First-principles data

## PbAg2Br4 in C2/m, no. 12, biaxially strained by +1.5% in the (010) plane, cell otherwise fixed
DFT-PBEsol results
mean NN distance: 2.664 angstrom
shortest Pb–neighbor distance in the first coordination shell: 3.022 angstrom
largest Pb–ligand distance in the first coordination shell: 3.035 angstrom

## BaP2O6 in P-31m, no. 162, lattice parameters set to RaP2O6 values
DFT-r2SCAN results
mean NN distance: 1.828 angstrom
average distance from the Ba site to its 6 nearest neighbors: 2.715 angstrom

## RuSr2N2 in I4/mmm, no. 139, lattice parameters set to Ba2RuN2 values
DFT-r2SCAN results
mean NN distance: 2.246 angstrom
average distance from the Sr site to its 5 nearest neighbors: 2.932 angstrom

## Al3InN2As2 in P3m1, no. 156, +3.6% [1-100]/[11-20] shear strain
DFT-r2SCAN results
mean NN distance: 2.143 angstrom
shortest N–neighbor distance in the first coordination shell: 1.877 angstrom
largest N–ligand distance in the first coordination shell: 2.271 angstrom

## NaMgP in R-3m, on the lattice of NaMgAs
DFT-r2SCAN results
mean NN distance: 2.714 angstrom
average distance from the P site to its 8 nearest neighbors: 2.832 angstrom

## GaCdSbSe in R3m, no. 160, biaxially strained by -3% in the (0001) plane, cell otherwise fixed
DFT-HSE06 results
mean NN distance: 2.524 angstrom
shortest Sb–neighbor distance in the first coordination shell: 2.585 angstrom
largest Sb–ligand distance in the first coordination shell: 2.753 angstrom

## GaAl2BAs4 in Pmm2, on the lattice of GaAl2BP4
DFT-r2SCAN results
mean NN distance: 2.194 angstrom
d_avg (As site to first-shell neighbours): 2.235 angstrom

## InLu2 in P63/mmc, no. 194, lattice parameters set to Y2In values
DFT-PBEsol results
mean NN distance: 3.159 angstrom
d_avg (Lu site to first-shell neighbours): 3.419 angstrom